DFT results

| Compound | Case | Method | Remark | Core-level Pd 3d5/2 binding energy (from the Fermi level, calibrated to one measured line) [eV] | Core-level Pd 3d5/2 binding-energy shift (relative to the substrate's own line) [eV] | Initial-state part of the Pd 3d5/2 shift (relative to the substrate's own line) [eV] | Final-state (screening) part of the Pd 3d5/2 shift (relative to the substrate's own line) [eV] |
|---|---|---|---|---|---|---|---|
| clean Pd(111) | surface Pd atom (bonded to 9 Pd, and to W of the adsorbate; 0.1 Å above the adsorbate-free surface's top heavy atom; one of 3 alike) beside the adsorbed product of the step WF6 → WF5* + F*, coverage 0.95 per nm² | r²SCAN ΔSCF on r²SCAN+rVV10 geometries | its lab check passed, but had no case like this; the product may have lower forms | 335.40 | 0.32 | -0.03 | 0.35 |